First-principles data

r2SCAN+U run on MnCr(PO4)2 in P21/m finished: shear modulus = 50.9 GPa, Young's modulus = 125 GPa, Poisson ratio = 0.22, density = 3.74 g/cm³, hydrostatic bulk modulus = 74.7 GPa, universal anisotropy index = 1.7
r2SCAN+U run on SrBiMnFeO6 in R3 finished: shear modulus = 83.1 GPa, Young's modulus = 212 GPa, Poisson ratio = 0.27, density = 7.15 g/cm³, hydrostatic bulk modulus = 154 GPa, universal anisotropy index = 0.21